1. LaSc2NiRh2Sn3 (Amm2): r2SCAN perceptual lightness L* 77, CIE 1976 a* coordinate 2, CIELAB yellow-blue coordinate b* 0.00, CIELAB chroma C* 2
2. La₃Cu₃In (Cmcm): r2SCAN perceptual lightness L* 83, CIE 1976 a* coordinate -2, CIELAB yellow-blue coordinate b* 10, CIELAB chroma C* 10
3. Mg₃InGa₄ (Pmma): r2SCAN perceptual lightness L* 94, CIE 1976 a* coordinate 0.00, CIELAB yellow-blue coordinate b* 0.00, CIELAB chroma C* 0.00
4. Y₅RhZn₄ (P4/mmm): r2SCAN perceptual lightness L* 74, CIE 1976 a* coordinate 2, CIELAB yellow-blue coordinate b* 0.00, CIELAB chroma C* 2
5. Ag₄In₂Ga₅ (Immm): r2SCAN perceptual lightness L* 92, CIE 1976 a* coordinate 0.00, CIELAB yellow-blue coordinate b* 0.00, CIELAB chroma C* 0.00
6. Sc₆Al₂C (Fm3̄m): r2SCAN perceptual lightness L* 74, CIE 1976 a* coordinate 5, CIELAB yellow-blue coordinate b* 1, CIELAB chroma C* 5
7. RhSn (P6/mmm): r2SCAN perceptual lightness L* 80, CIE 1976 a* coordinate 2, CIELAB yellow-blue coordinate b* 9, CIELAB chroma C* 10
8. MnFe₃ (I4/mmm): r2SCAN perceptual lightness L* 74, CIE 1976 a* coordinate 1, CIELAB yellow-blue coordinate b* 1, CIELAB chroma C* 1
9. AgZn₄ (Immm): r2SCAN perceptual lightness L* 93, CIE 1976 a* coordinate 0.00, CIELAB yellow-blue coordinate b* 2, CIELAB chroma C* 2
10. FeRuIrGe (F4̄3m): r2SCAN perceptual lightness L* 78, CIE 1976 a* coordinate 2, CIELAB yellow-blue coordinate b* -2, CIELAB chroma C* 2
11. MgAg₂Au₂Ga (Pmc2₁): r2SCAN perceptual lightness L* 90, CIE 1976 a* coordinate 1, CIELAB yellow-blue coordinate b* 4, CIELAB chroma C* 4
12. Y₃Pd₈Ag (R3m): r2SCAN perceptual lightness L* 80, CIE 1976 a* coordinate -4, CIELAB yellow-blue coordinate b* 1, CIELAB chroma C* 4
13. Mg6Pd2Cu (P-3m1): r2SCAN perceptual lightness L* 85, CIE 1976 a* coordinate -2, CIELAB yellow-blue coordinate b* 0.00, CIELAB chroma C* 2
14. ScHfAs₂ (I4₁/amd): r2SCAN perceptual lightness L* 66, CIE 1976 a* coordinate -1, CIELAB yellow-blue coordinate b* -3, CIELAB chroma C* 3
15. SrCa3Ag4 (Pmm2): r2SCAN perceptual lightness L* 85, CIE 1976 a* coordinate 1, CIELAB yellow-blue coordinate b* 1, CIELAB chroma C* 2
16. HgZnO₂ (I4̄2d): r2SCAN perceptual lightness L* 47, CIE 1976 a* coordinate 1, CIELAB yellow-blue coordinate b* 1, CIELAB chroma C* 1
17. Y₂Cu₄Ga₃Si (P4̄m2): r2SCAN perceptual lightness L* 77, CIE 1976 a* coordinate 4, CIELAB yellow-blue coordinate b* 3, CIELAB chroma C* 5
18. SrCuOSe (P6₃mc): r2SCAN perceptual lightness L* 50, CIE 1976 a* coordinate 23, CIELAB yellow-blue coordinate b* 25, CIELAB chroma C* 34
19. TiNb₂Zn₆ (P6/mmm): r2SCAN perceptual lightness L* 78, CIE 1976 a* coordinate -3, CIELAB yellow-blue coordinate b* 7, CIELAB chroma C* 7
20. YSc₂Pt₉ (P4/mmm): r2SCAN perceptual lightness L* 82, CIE 1976 a* coordinate -3, CIELAB yellow-blue coordinate b* -3, CIELAB chroma C* 5
21. Ca2Ni2GeSi (P4mm): r2SCAN perceptual lightness L* 77, CIE 1976 a* coordinate -7, CIELAB yellow-blue coordinate b* 14, CIELAB chroma C* 16
22. NbPt₂Se₃ (P2₁/m): r2SCAN+rVV10 perceptual lightness L* 71, CIE 1976 a* coordinate -4, CIELAB yellow-blue coordinate b* 0.00, CIELAB chroma C* 4
23. MgFe₂ (P6₃/mmc): r2SCAN perceptual lightness L* 80, CIE 1976 a* coordinate 1, CIELAB yellow-blue coordinate b* 1, CIELAB chroma C* 1
24. CeTiGe (P4/nmm): r2SCAN perceptual lightness L* 74, CIE 1976 a* coordinate 1, CIELAB yellow-blue coordinate b* 0.00, CIELAB chroma C* 1